First-principles data

At the GW (G0W0@PBE) level, InGaAlP3 in Imm2 shows a calculated smallest direct gap of 2.109 eV.
According to PET-OMat-S (machine-learned potential), Ga3AlN2AsP in Cm (+0.75% biaxial strain in the (010) plane) has a volume of 16.5 Å³ per atom.